DFT (r2SCAN) predicts that a neutral Ge vacancy (site 3 of 4) in SnSi7Ge8 in Amm2 (32-atom cell) has a mean outward relaxation of the nearest neighbours around the defect of -0.656 Å and a maximum atomic displacement in the host lattice of 2.507 Å.
DFT (r2SCAN) predicts that a neutral selenium vacancy in Pb2SSe in P4/nmm, #129 (32-atom cell) has a mean outward relaxation of the nearest neighbours around the defect of -0.127 Å and a maximum atomic displacement in the host lattice of 0.510 Å.
DFT (r2SCAN) gives a neutral phosphorus vacancy (next to 3 Pt) in La2PtPdP2 in P-6m2, #187 (24-atom cell) a mean outward relaxation of the nearest neighbours around the defect of 0.192 Å and a maximum atomic displacement in the host lattice of 0.192 Å.
DFT (PBEsol) gives a neutral iron vacancy (site 2 of 4) in Hf3MoFe8 in Cm, #8 (36-atom cell) a mean outward relaxation of the nearest neighbours around the defect of -0.020 Å and a maximum atomic displacement in the host lattice of 0.040 Å.
DFT (r2SCAN) gives a neutral tin-on-palladium antisite defect in YPd2Sn in P63/mmc, #194 (32-atom cell) a mean outward relaxation of the nearest neighbours around the defect of 0.071 Å and a maximum atomic displacement in the host lattice of 0.223 Å.
DFT (r2SCAN) gives a neutral ruthenium-on-hafnium antisite defect in Hf4Ru7Ge6 in Im-3m, #229 (34-atom cell) a mean outward relaxation of the nearest neighbours around the defect of -0.058 Å and a maximum atomic displacement in the host lattice of 0.081 Å.
DFT (r2SCAN) gives a neutral zinc vacancy (site 1 of 6) in MgCdZn6O8 in Pm, #6 (32-atom cell) a mean outward relaxation of the nearest neighbours around the defect of 0.191 Å and a maximum atomic displacement in the host lattice of 0.201 Å.
DFT (PBEsol) gives a neutral oxygen vacancy in calcite-type FeBO3 (40-atom cell) a mean outward relaxation of the nearest neighbours around the defect of 0.583 Å and a maximum atomic displacement in the host lattice of 0.588 Å.
r2SCAN+rVV10 predicts that a neutral selenium vacancy (site 2 of 5) in W3MoSe5Te3 in P1, #1 (24-atom cell) has a mean outward relaxation of the nearest neighbours around the defect of -0.088 Å and a maximum atomic displacement in the host lattice of 0.125 Å.
DFT (r2SCAN) predicts that a neutral bismuth-on-tellurium antisite defect in La3Bi2Te in P-3m1, #164 (24-atom cell) has a mean outward relaxation of the nearest neighbours around the defect of -0.010 Å and a maximum atomic displacement in the host lattice of 0.013 Å.
DFT (r2SCAN) gives a neutral scandium vacancy (site 2 of 2) in Sc3S4 in I4/mmm, #139 (35-atom cell) a mean outward relaxation of the nearest neighbours around the defect of 0.057 Å and a maximum atomic displacement in the host lattice of 0.110 Å.
DFT (r2SCAN) gives a neutral lead vacancy (site 1 of 5) in Pb5S3SeTe in Imm2, #44 (30-atom cell) a mean outward relaxation of the nearest neighbours around the defect of 0.157 Å and a maximum atomic displacement in the host lattice of 0.210 Å.
DFT (r2SCAN) predicts that a neutral platinum vacancy (site 2 of 4) in Ti2Pt9In in P4/mmm, #123 (24-atom cell) has a mean outward relaxation of the nearest neighbours around the defect of -0.040 Å and a maximum atomic displacement in the host lattice of 0.069 Å.
DFT (r2SCAN) gives a neutral Li-on-S antisite in LiSeAsS in Pm (48-atom cell) (remark: doubtful: a label or description may not fit the structure that was computed) a mean outward relaxation of the nearest neighbours around the defect of -0.275 Å.
DFT (r2SCAN) gives a neutral copper vacancy (14-fold site) in YCu6Ge2 in P4/mmm, #123 (36-atom cell) a mean outward relaxation of the nearest neighbours around the defect of -0.035 Å and a maximum atomic displacement in the host lattice of 0.088 Å.
DFT (r2SCAN) predicts that a neutral nickel-on-iron antisite defect in FeCo2PdNi4 in P-4m2, #115 (32-atom cell) has a mean outward relaxation of the nearest neighbours around the defect of -0.012 Å and a maximum atomic displacement in the host lattice of 0.018 Å.
DFT (r2SCAN) gives a neutral Ti vacancy (3-fold site) in Ti7As2S2 in Imm2 (33-atom cell) a mean outward relaxation of the nearest neighbours around the defect of -0.144 Å and a maximum atomic displacement in the host lattice of 0.169 Å.
DFT (r2SCAN) gives a neutral phosphorus vacancy (4-fold site) in SrP4 in P21/c, #14 (30-atom cell) a mean outward relaxation of the nearest neighbours around the defect of -0.166 Å and a maximum atomic displacement in the host lattice of 0.625 Å.
DFT (r2SCAN) gives a neutral technetium-on-thallium antisite defect in Tl2TcCl6 in Fm-3m, #225 (36-atom cell) (remark: doubtful: the cell's symmetry or starting geometry may have kept it from a lower structure) a mean outward relaxation of the nearest neighbours around the defect of -0.282 Å and a maximum atomic displacement in the host lattice of 0.288 Å.
hybrid DFT (HSE06) gives a neutral gallium-on-aluminum antisite defect in Ga3AlN4 in Pmm2, #25 (32-atom cell) a mean outward relaxation of the nearest neighbours around the defect of 0.050 Å and a maximum atomic displacement in the host lattice of 0.050 Å.
DFT (r2SCAN) predicts that a neutral aluminum-on-lutetium antisite defect in Lu3AlO6 in R-3, #148 (40-atom cell) has a mean outward relaxation of the nearest neighbours around the defect of -0.178 Å and a maximum atomic displacement in the host lattice of 0.254 Å.
r2SCAN+rVV10 predicts that a neutral Se vacancy (site 1 of 5) in TaW3S3Se5 in Cm (24-atom cell) has a mean outward relaxation of the nearest neighbours around the defect of -0.056 Å and a maximum atomic displacement in the host lattice of 0.082 Å.
DFT (r2SCAN) predicts that a neutral silicon-on-tungsten antisite defect in WTi2Si2C5 in R3m, #160 (40-atom cell) has a mean outward relaxation of the nearest neighbours around the defect of -0.160 Å and a maximum atomic displacement in the host lattice of 0.204 Å.
DFT (PBEsol) predicts that a neutral iron vacancy (site 3 of 3) in Hf2Fe7 in C2/m, #12 (36-atom cell) has a mean outward relaxation of the nearest neighbours around the defect of -0.017 Å and a maximum atomic displacement in the host lattice of 0.118 Å.